α-cristobalite SiO₂(101) with a surface Cl concentration of 4.9 × 10¹⁴ atoms/cm², etch step (*O)3SiCl + HCl(g) + H2O(g) → (*O)2SiCl2 + *OH + H2O(g) (HCl breaking the Si-O back bond, with H2O as the proton's relay), 1.63 nm² supercell
functional: HSE06-D3(BJ)//r2SCAN+rVV10 with a ωB97M-V cluster correction
remark: r2SCAN+rVV10 missed its lab check on barriers
energy barrier from the adsorbed reactants to the transition state: 1.58 eV
TS energy relative to isolated reactants: 0.99 eV
E(TS) − E(adsorbed products): 0.09 eV